Calculated properties

* Zn(C₂H₅)₂* → Zn(C₂H₅)* + C₂H₅* step on acac-precovered Mo(110) (2.3 acac nm⁻²), 1.75 nm² cell, acac: acetylacetonate: rev-vdW-DF2 (remark: this method missed its lab check on clean surfaces' barriers; the layer has a lower arrangement that the search missed; the clean surface's cell may differ in width) energy of the transition state less that on the clean surface, both relative to the gas 0.71 eV
* θ-TaN(0001), with a full layer of NH in the places of the next N, reaction N-H* + Ta(NtBu)(NEtMe)3 → N-Ta(NtBu)(NEtMe)2* + HNEtMe (first ligand exchange), 0.89 nm² cell: RPBE//r²SCAN+rVV10 (remark: r2SCAN+rVV10 missed its lab check on barriers; a higher saddle may lie on the way; crowded by its periodic images; includes a rearrangement after desorption; its electronic state is in doubt) overall barrier (largest rise from any state to a later one, desorption included) 3.60 eV
* reaction Ti(CH3)2Cp2(g) + 2 SiHCl3(g) + 18 H2(g) → TiSi2(s) + 12 CH4(g) + 6 HCl(g): r²SCAN+rVV10//rev-vdW-DF2 (remark: this method missed its lab check, putting depositions too far uphill) electronic reaction energy -9.70 eV, reaction free energy with each gas at 1 bar (200 °C) -6.40 eV, reaction free energy with each gas at 1 bar (300 °C) -6.20 eV, reaction free energy with each gas at 1 bar (400 °C) -5.95 eV
* amorphous oxide with a metal composition of In:Ga:Zn = 1:2:1, O atom (bonded to 3 In and 1 Zn; 2.92 Å from the defect) at an O vacancy with one H 3.9 Å away (charge -1; as H on metal; the missing O was bonded to 1 In, 2 Ga and 1 Zn; the metals nearest to the vacant site are Ga at 1.8 Å, In at 2.0 Å, In at 2.2 Å, Zn at 2.5 Å and In at 3.2 Å): LAK on r²SCAN geometries (remark: such values missed their lab check; a learned potential made the glass; the structure isn't a minimum in HSE06; metals trap two of the electrons, and in HSE06 such forms are almost never as stable as charge +1) quadrupole coupling C_Q of ¹⁷O -3.24 MHz
* aqueous cleavage of the Sn-O bond of Sn(OH)3-OGa(OH)2(H2O) (a cluster model of an oxide of In, Ga, Zn or Sn, such as IGZO or ITO) by oxalic acid, 3 additional explicit waters, etchant concentration 1 mol/L, via initial coordination of the entering group to the metal: PBE0-D3(BJ)/SMD//B3LYP-D4 (remark: this method missed its lab check; includes the metal's uptake of water; the metal may hold too few waters; forms with a further bridge, which can be much lower, were left out) Gibbs energy of the reactant complex relative to the separated reactants (25 °C) -71.6 kJ/mol, Gibbs energy of the first transition state relative to the separated reactants (Sn-O forms, 25 °C) -48.6 kJ/mol, Gibbs energy of the second transition state relative to the separated reactants (Sn-O forms, 25 °C) -53.4 kJ/mol
* SiHCH₃(ads) → CH₃(ads) + SiH(ads) on ScSi(010) (Sc/Si termination, cell axes c < a < b): optB88-vdW//rev-vdW-DF2 (remark: the same calculation in rev-vdW-DF2 missed its lab check) activation barrier from the adsorbed reactant 0.52 eV
* initially bare Ru(10-10), after adsorbing 1.1 Br per nm², 0.92 nm² cell: r²SCAN+rVV10 (remark: from a provisional projection; r2SCAN+rVV10's magnetism here may be an artefact) mean ICOHP of the intact back bonds to Ru before the modification (surface Ru bonded to 1 Br of the added atoms) -1.64 eV, mean ICOHP of the intact back bonds to Ru after the modification (surface Ru bonded to 1 Br of the added atoms) -1.56 eV
* Mo₃Al₈ in C2/m, nearest-neighbor V(Al)–Oᵢ pair, V_Al on Wyckoff 4i with nearest neighbor Al at 2.68 Å, β = 101°: DFT-r2SCAN relaxation volume (220-site supercell) -1.3 Å³, distance from the defect atom to the nearest Al atom 1.89 Å, distance from the O defect atom to the center of the vacant site 1.89 Å
* (0001) surface of α-Al₂O₃, hydroxylated with 15.3 bridging OH per nm², reaction O-H* + TiF4 → O-TiF3* + HF (first ligand exchange), 1.37 nm² supercell: r²SCAN+rVV10 highest occupied level of the slab (before the step, relative to vacuum) -5.57 eV, lowest unoccupied level of the slab (before the step, relative to vacuum) -0.59 eV, change in the cell's outward dipole (at the transition state, from the surface before the step) -1.16 e Å
* uncovered Cu(110) surface, reaction SiH2Cl2 → SiH2Cl* + Cl* (dissociative adsorption), 1.08 nm² surface cell: r²SCAN+rVV10 Bader charge of the reacting Cu atom at the transition state 0.15 e, Bader charge of the reacting Si atom at the transition state 1.80 e, Bader charge of the reacting Cl atom at the transition state -0.63 e
* chlorine-passivated Si(100)-2×1 surface with a single Cl on every dimer atom, C atom (in CH3; bonded to 3 H, and to Si of the surface) of reacted AlMeCl2 (split into AlCl3 (with Cl from the slab, with no bond to the surface) and CH3 (on Si)), surface concentration Γ = 0.85 nm⁻²: PBEsol ΔSCF on r²SCAN+rVV10 geometries (remark: its lab check passed, but had no case like this; other products may be lower) core-level C 1s binding energy (from the vacuum level of the adsorbate-free surface, calibrated to one measured line) 289.59 eV
* bare (110) surface of RuO₂, ordered monolayer of the alcohol C8H18O (R-OH → RO* + H*, R = octyl, H* on a surface anion), surface density 3.4 molecules per nm², 2 in each cell: rev-vdW-DF2 (remark: this kind of calculation missed its lab check; r2SCAN+rVV10's magnetism here may be an artefact; such tilts were far too large; without spin, though the layer may be magnetic) mean tilt of the tails from the surface normal 51.5 degrees
* gas-phase electron–OsOF₄ collision process yielding the OsF₄⁺ fragment ion, a neutral O atom and 2 free electrons: CCSD(T)//ωB97X-D3(BJ) (remark: not checked against measurements; some of this molecule's thresholds have a large triples correction; a ground state's spin is unsure) thermochemical threshold energy at 0 K 16.11 eV
* bare (100) surface of TiN, ordered monolayer of the thiol C6H5F9S (R-SH → RS* + ½ H2, R = 1H,1H,2H,2H-perfluorohexyl), surface density 3.2 molecules per nm², 2 in each cell: rev-vdW-DF2 number of gauche bonds in the tails 0 per cell, mean number of bonds to the surface 2 per molecule, mean bond length from the molecule's S to the surface's Ti 2.63 Å
* gaseous MgCp(iPr), name: (cyclopentadienyl)(isopropyl)magnesium: B2GP-PLYP-D3(BJ)//ωB97X-D3(BJ) (remark: not checked against measurements; the ion is at best metastable) adiabatic electron affinity -0.06 eV, anion vertical detachment energy 0.39 eV
* transition state of the gas-phase protolysis Pt(MeCp)(CH3)3 + CH3C(O)OH → Pt(CH3C(O)O)(CH3)3 + MeCpH, singlet path; MeCpH: 1-methylcyclopentadiene: ωB97X-D3(BJ) Pt-C distance (breaking bond) 2.38 Å, Pt-C Mayer bond order (breaking bond) 0.68, H-O distance (breaking bond) 1.24 Å, H-O Mayer bond order (breaking bond) 0.43, Pt-O distance (forming bond) 2.18 Å, Pt-O Mayer bond order (forming bond) 0.35